formula & symmetry & case & method & result \\
\hline
YAlO3 & R32 & -1.2% uniaxial strain along [1-100] & DFT-PBEsol & ΔE vs. the undeformed cell 1.164 meV per atom; uniaxial stress σ (positive in tension) -2.779 GPa \\
Sb₃Al₃N₂As₄ & P3m1 & - & revPBE+D3(BJ) & formation energy from the elements 0.1 eV atom⁻¹ \\
IrFe₂Ni & P3m1 & - & DFT-PBE & total magnetic moment per atom 1.3 μB/atom \\
Ag₂TaNbO₆ & R3 & +3.6% biaxial strain in the (0001) plane & DFT-PBE & conduction-band effective mass 0.90 m0 \\